KLiNb2O6 in C2, No. 5, +1.6% (001) biaxial strain
functional: DFT-r2SCAN
longest distance from Nb to its first shell of neighbours: 2.116 Å

Hf2Ta3NbC6 in Pm, No. 6, -1% (001) biaxial strain
functional: DFT-r2SCAN
longest distance from Nb to its first shell of neighbours: 2.252 Å
strain normal to the (001) plane: 0.602 %

ZrTaNbN3 in C2/c, No. 15, ε_[001] = -0.5%, uniaxial
functional: DFT-PBE
longest distance from Nb to its first shell of neighbours: 2.330 Å
mean transverse strain: 0.156 %

NbWTe4 in Pmn21
functional: PBE+D3(BJ)
longest distance from Nb to its first shell of neighbours: 2.914 Å

Pb3HfNb2O9 in Cmmm, No. 65, -0.5% (001) biaxial strain
functional: DFT-r2SCAN
longest distance from Nb to its first shell of neighbours: 2.046 Å
strain normal to the (001) plane: 0.331 %

HfTaNb2C4 in C2/m, No. 12, -3% (001) biaxial strain
functional: DFT-PBEsol
longest distance from Nb to its first shell of neighbours: 2.267 Å
strain normal to the (001) plane: 1.703 %

TaNbO5 in P2_1/m, No. 11, -1.5% (001) biaxial strain
functional: DFT-PBE
longest distance from Nb to its first shell of neighbours: 2.329 Å
strain normal to the (001) plane: 1.054 %

NbWMoSi6 in Imm2, at 8 GPa
functional: DFT-r2SCAN
longest distance from Nb to its first shell of neighbours: 2.634 Å
change in volume: -3.499 %

Ta3Nb3C2N4 in Cm, No. 8, 5 GPa
functional: DFT-PBEsol
longest distance from Nb to its first shell of neighbours: 2.221 Å
change in volume: -1.407 %

HfTi2NbN4 in Pmm2, No. 25
functional: DFT-PBE
longest distance from Nb to its first shell of neighbours: 2.275 Å

Ta3Nb3Br16 in Cm, No. 8, +0.5% (001) biaxial strain
functional: PBE+D3(BJ)
longest distance from Nb to its first shell of neighbours: 2.862 Å
strain normal to the (001) plane: -0.211 %

TaNbMoP3 in Amm2, No. 38, ε_[100] = -2%, uniaxial
functional: DFT-r2SCAN
longest distance from Nb to its first shell of neighbours: 2.522 Å
mean transverse strain: 0.746 %